DFT results

SCAN+rVV10 run on rhombohedral LaHfN2 (No. 166) finished: density of electronic states g(E) within roughly 0.2 eV on either side of the Fermi level = 0.256 states/eV per atom, average Fermi velocity = 7.339 10⁵ m/s
DFT (PBEsol) run on tetragonal NbRuRhAl (No. 119) finished: density of electronic states g(E) within roughly 0.2 eV on either side of the Fermi level = 0.398 states/eV per atom, average Fermi velocity = 5.080 10⁵ m/s, isotropic shear modulus μ (Hill approximation) = 89.88 GPa, E_VRH = 239.3 GPa, elastic stiffness constant C11 = 326.1 GPa, elastic stiffness constant C12 = 186.1 GPa
vdW-DF-cx run on trigonal VNb3C2N2 (No. 156) finished: density of electronic states g(E) within roughly 0.2 eV on either side of the Fermi level = 0.605 states/eV per atom
WC run on tetragonal WMnAl (No. 107), constrained to the CrMnAl lattice finished: density of electronic states g(E) within roughly 0.2 eV on either side of the Fermi level = 0.397 states/eV per atom, average Fermi velocity = 3.787 10⁵ m/s
DFT (PBEsol) run on tetragonal CoNi2AgAl4 (No. 123) finished: density of electronic states g(E) within roughly 0.2 eV on either side of the Fermi level = 0.529 states/eV per atom, isotropic shear modulus μ (Hill approximation) = 59.63 GPa, E_VRH = 159.0 GPa, elastic stiffness constant C11 = 272.4 GPa, elastic stiffness constant C12 = 65.26 GPa, elastic stiffness constant C13 = 144.8 GPa
vdW-DF-cx run on Hf2TaC3 (I4/mmm) finished: density of electronic states g(E) within roughly 0.2 eV on either side of the Fermi level = 0.217 states/eV per atom
AM05 run on rhombohedral SrCaPt3Zn (No. 160), P = 20 GPa finished: density of electronic states g(E) within roughly 0.2 eV on either side of the Fermi level = 0.247 states/eV per atom
DFT-LDA run on Ti4PtCu (P4/mmm), on the lattice of Ti4PtAg finished: density of electronic states g(E) within roughly 0.2 eV on either side of the Fermi level = 0.757 states/eV per atom
HSE06 hybrid DFT run on tetragonal TaPd (No. 129), (001) in-plane biaxial strain of +1.5% finished: density of electronic states g(E) within roughly 0.2 eV on either side of the Fermi level = 0.357 states/eV per atom, average Fermi velocity = 6.083 10⁵ m/s, ΔE vs. the undeformed cell = 7.171 meV atom⁻¹, average of the two in-plane principal stresses (tension taken as positive) = 4.501 GPa
HSE06 hybrid DFT run on monoclinic SnMoS4 (No. 8) finished: density of electronic states g(E) within roughly 0.2 eV on either side of the Fermi level = 0.236 states/eV per atom
DFT-LDA run on tetragonal Tl2AlGaS4 (No. 121) finished: density of electronic states g(E) within roughly 0.2 eV on either side of the Fermi level = 0.115 states/eV per atom
r2SCAN meta-GGA run on Ta2Pb (I4/mmm) finished: density of electronic states g(E) within roughly 0.2 eV on either side of the Fermi level = 0.364 states/eV per atom, average Fermi velocity = 5.571 10⁵ m/s
r2SCAN meta-GGA run on hexagonal YPdP (No. 194), (0001) in-plane biaxial strain of +1% finished: density of electronic states g(E) within roughly 0.2 eV on either side of the Fermi level = 0.315 states/eV per atom, ΔE vs. the undeformed cell = 2.559 meV atom⁻¹, average of the two in-plane principal stresses (tension taken as positive) = 2.401 GPa
WC run on ThCr2Si2-type LaNi2As2, +1.5% equibiaxial strain in (001), other strain components zero finished: density of electronic states g(E) within roughly 0.2 eV on either side of the Fermi level = 0.541 states/eV per atom
DFT (PBEsol) run on Hf2NbZn (P4/mmm) finished: density of electronic states g(E) within roughly 0.2 eV on either side of the Fermi level = 1.067 states/eV per atom, average Fermi velocity = 3.548 10⁵ m/s, direction-averaged ωp = 5.246 eV, Drude ħω_p (ab-plane component) = 5.761 eV, product of resistivity and electron mean free path, averaged over directions = 8.226 10⁻¹⁶ Ω m², basal-plane ρλ = 6.888 10⁻¹⁶ Ω m²
optB86b-vdW run on Mo4Si2CN (P-3m1) finished: density of electronic states g(E) within roughly 0.2 eV on either side of the Fermi level = 0.817 states/eV per atom
DFT-LDA run on trigonal Pt3Li2 (No. 164) finished: density of electronic states g(E) within roughly 0.2 eV on either side of the Fermi level = 0.450 states/eV per atom
vdW-DF-cx run on Cu (Im-3m) finished: density of electronic states g(E) within roughly 0.2 eV on either side of the Fermi level = 0.301 states/eV per atom, average Fermi velocity = 11.12 10⁵ m/s
r2SCAN meta-GGA run on orthorhombic YNiB2 (No. 38) finished: density of electronic states g(E) within roughly 0.2 eV on either side of the Fermi level = 0.568 states/eV per atom, average Fermi velocity = 2.842 10⁵ m/s
r²SCAN+SOC run on tetragonal Ta2CO (No. 123), constrained to the Zr2CO lattice finished: density of electronic states g(E) within roughly 0.2 eV on either side of the Fermi level = 0.543 states/eV per atom
HSE06 hybrid DFT run on orthorhombic ZrTi2Si6 (No. 21) finished: density of electronic states g(E) within roughly 0.2 eV on either side of the Fermi level = 0.324 states/eV per atom
vdW-DF-cx run on hexagonal SrMgAl4 (No. 191), uniaxial strain ∥ [11-20]: +1% finished: density of electronic states g(E) within roughly 0.2 eV on either side of the Fermi level = 0.495 states/eV per atom
HSE06 hybrid DFT run on cubic AgPtSb (No. 216), constrained to the CuPtSb lattice finished: density of electronic states g(E) within roughly 0.2 eV on either side of the Fermi level = 0.345 states/eV per atom, average Fermi velocity = 11.89 10⁵ m/s
WC run on trigonal YPd2ZnGa2 (No. 164) finished: density of electronic states g(E) within roughly 0.2 eV on either side of the Fermi level = 0.426 states/eV per atom
PBEsol+SOC run on rhombohedral Ir2NiAu2 (No. 166) finished: density of electronic states g(E) within roughly 0.2 eV on either side of the Fermi level = 1.065 states/eV per atom, maximum site-projected spin moment = 0.148 μB, largest single-atom μ_orb (magnitude) = 0.023 μB
r2SCAN meta-GGA run on monoclinic TiAlTa2C4 (No. 10) finished: density of electronic states g(E) within roughly 0.2 eV on either side of the Fermi level = 0.192 states/eV per atom
GAM run on orthorhombic CoCuPd8 (No. 65), P = 3 GPa finished: density of electronic states g(E) within roughly 0.2 eV on either side of the Fermi level = 1.506 states/eV per atom, spin polarisation near the Fermi level = -65.72 %, maximum site-projected spin moment = 2.273 μB
WC run on cubic NbW (No. 227), uniaxial strain ∥ [001]: -2% finished: density of electronic states g(E) within roughly 0.2 eV on either side of the Fermi level = 0.631 states/eV per atom, average Fermi velocity = 7.488 10⁵ m/s
r²SCAN+SOC run on tetragonal TaRhPtPd (No. 119) finished: density of electronic states g(E) within roughly 0.2 eV on either side of the Fermi level = 0.563 states/eV per atom, average Fermi velocity = 3.976 10⁵ m/s
DFT (PBEsol) run on layered perovskite Sr2VO4, (001) in-plane biaxial strain of +1% finished: density of electronic states g(E) within roughly 0.2 eV on either side of the Fermi level = 0.362 states/eV per atom, spin polarisation near the Fermi level = 83.33 %, maximum site-projected spin moment = 0.635 μB, ΔE vs. the undeformed cell = 2.400 meV atom⁻¹, average of the two in-plane principal stresses (tension taken as positive) = 2.727 GPa
DFT-LDA run on tetragonal FeCo3Ga4 (No. 123) (remark: doubtful) finished: density of electronic states g(E) within roughly 0.2 eV on either side of the Fermi level = 0.840 states/eV per atom, spin polarisation near the Fermi level = -31.95 %
DFT (PBEsol) run on orthorhombic NbWV2Si4 (No. 25), constrained to the NbWTi2Si4 lattice finished: density of electronic states g(E) within roughly 0.2 eV on either side of the Fermi level = 0.725 states/eV per atom